- SiO2/Si(110) interface, Si atom (bonded to 4 Si at 2.36 to 2.64 Å; 2.1 Å from the defect's centre; 6.9 Å into the Si from the interface) at a Si vacancy (charge -2; 6.7 Å into the Si from the interface) in a stack: r2SCAN ΔSCF on HSE06 geometries (remark: atoms' shifts narrowly missed their lab check; one small model of the interface; the frozen core made Si's shifts 12% too large in test molecules) core-level Si 2p binding-energy shift (relative to the mean line inside the Si without the defect) -0.99 eV
- diamond cubic elemental silicon, Cd_i, charge +2, atom: Si with 4 Si at 2.33 to 2.47 Å and 1 Cd at 2.54 Å, 2.5 Å from the defect: PBEsol ΔSCF on r2SCAN geometries (remark: such values missed their lab check; one k-point can split like atoms by about 0.3 eV; the frozen core may make Si's shifts 10 to 20% too large) core-level Si 2p binding-energy shift (relative to the perfect crystal) 0.94 eV